LaPtNiAl (#160), neutral antisite nickel on the platinum sublattice, 32-atom supercell, elemental reference states by GGA-PBEsol -> energy of formation 1.26 eV
SmPdZn (#189) by r²SCAN -> E_f -0.67 eV atom⁻¹
MgSc2Al9 (#123), neutral antisite magnesium on the scandium sublattice, 48-atom host supercell by GGA-PBEsol -> DOS near EF (about ±0.4 eV) 0.377 states/eV per atom
HgGeSe (P21/m), (100) surface, 3.9 Å film by r²SCAN (remark: doubtful: this method may have relaxed the cell to another structure than the given one) -> E_vac − E_VBM 5.20 eV
Hg2Zn2SeTe3 (Pm), neutral Zn vacancy (site 2 of 4), 32-atom cell by r²SCAN -> average outward breathing displacement of the defect's nearest neighbours -0.073 Å, maximum host-atom displacement 0.280 Å
CsCo2P2 (#139) by HSE -> calculated band gap 0.00 eV
Zr2Ti2SeS7 (#8) by r²SCAN+D3(BJ) (remark: doubtful) -> electron band mass 0.66 m_0
La4Ti3O12 (R-3), S substituting for O (4-fold site), 1 in 24 by LDA (remark: doubtful: it includes the strain energy of another functional's geometry) -> ΔE_sub 4.23 eV
AuCr4GaS8 (#216), zinc substituting for gold, 1 out of 4 by HSE (remark: not the ground state; doubtful: it includes the strain energy of another functional's geometry) -> ΔE_sub -1.33 eV
BaLaAu4 (I-4m2), Zn substituting for Au (site 1 of 2), 1 in 20 by PET-MAD-S 1.6 (machine-learned potential) -> ΔE_sub 0.28 eV
CoPt4 (#139), neutral cobalt vacancy, supercell of 25 atoms, under cobalt-rich conditions by PET-OMat-S (machine-learned potential) -> energy of formation 1.39 eV
Ca2Ni3ZnSi4 (#21), platinum substituting for nickel (4-fold site), 1 out of 9 by MACE-MPA-0 (machine-learned potential) -> ΔE_sub -0.99 eV
Mg6Ir2Ag (#164), (10-10) surface, slab thickness = 7.9 Å by r²SCAN -> average nearest-neighbor distance 2.615 Å, slab thickness d between the centres of the outermost atoms 6.475 Å, shortest nearest-neighbor distance 2.564 Å
VAu3 (P63/mmc), (10-10) surface, 9.9 Å film by r²SCAN (remark: not the ground state) -> electron work function 4.95 eV
SrCaGa4 (#216) by HSE -> DOS near EF (about ±0.4 eV) 0.395 states/eV per atom
Mg2PbS3, (11-20)-oriented slab, film thickness ~8 Å, plane indexed on the ordered lattice, Sn replacing the outermost Pb atoms by HSE03 -> E_vac − E_VBM 5.37 eV
Co2AlSi2 (P-3m1) by MS-PBEl -> DOS near EF (about ±0.4 eV) 0.326 states/eV per atom
NaGeP (#186), (10-10) surface, slab thickness = 12.5 Å by r²SCAN+rVV10 -> E_surf 1.01 J/m²
SrHg2In2 (#139), (100) surface, slab thickness = 4.6 Å by SCAN+rVV10 -> electron work function 3.99 eV
Mg4Ag3Sn (#166), (11-20) surface, slab thickness = 9.5 Å by HSE -> calculated band gap 0.00 eV
LaY3O6 (R3), neutral Y vacancy (site 3 of 3), 70-atom cell by r²SCAN+rVV10 -> net spin magnetization integrated over the cell 3 Bohr magnetons, maximum site-projected spin moment 0.631 Bohr magnetons
Ba3YNb2O9 (#164) by GGA-PBEsol -> DOS near EF (about ±0.4 eV) 0.220 states/eV per atom
wurtzite GaAs, molybdenum substituting for gallium, 1 out of 18 by r²SCAN -> a-axis length 4.000 Å, cell length c 6.598 Å, average distance from the impurity site to the 4 nearest atoms 2.450 Å, relative change in volume per atom 0.505 %
C15 Laves phase TaV2, hafnium substituting for tantalum, 1 out of 8 by GGA-PBEsol -> DOS near EF (about ±0.4 eV) 1.370 states/eV per atom